Computed values

Task: estimate the PET-OMAD-S (machine-learned potential) result for MgAuZn$_{2}$Se$_{4}$ (I$\bar{4}$2m, No. 121) (remark: without LO-TO splitting).
Answer: top zone-centre optical mode 289 cm^-1

Task: estimate the PBEsol result for CaAu$_{2}$Se$_{2}$ (P$\bar{3}$m1, No. 164) (cell parameters taken from CaAg$_{2}$Se$_{2}$) (remark: without LO-TO splitting).
Answer: top zone-centre optical mode 171 cm^-1

Q: What does r2SCAN give for CaIr$_{2}$Al$_{3}$ (P4/mmm, No. 123) (remark: without LO-TO splitting)?
A: The top zone-centre optical mode is 415 cm^-1.

Q: What does PET-OMAD-S (machine-learned potential) give for ScAgO$_{2}$ (P6$_{3}$/mmc, No. 194) (4 GPa) (remark: without LO-TO splitting)?
A: The top zone-centre optical mode is 697 cm^-1.

Task: estimate the PET-OMat-S (machine-learned potential) result for ordered CdS$_{0.25}$Se$_{0.75}$ (R3m, No. 160) (+2% (0001) biaxial strain) (remark: without LO-TO splitting).
Answer: top zone-centre optical mode 252 cm^-1

Q: What does PBEsol give for K$_{2}$ThGeSeS$_{3}$ (Pm, No. 6) (remark: without LO-TO splitting)?
A: The top zone-centre optical mode is 285 cm^-1.

Q: What does r2SCAN give for KAu$_{2}$PSe$_{4}$ (I222, No. 23) (4.5 GPa) (remark: without LO-TO splitting)?
A: The top zone-centre optical mode is 431 cm^-1.

Q: What does PET-MAD-S 1.6 (machine-learned potential) give for K$_{2}$CaMgP$_{2}$ (P$\bar{4}$m2, No. 115) (remark: without LO-TO splitting)?
A: The top zone-centre optical mode is 306 cm^-1.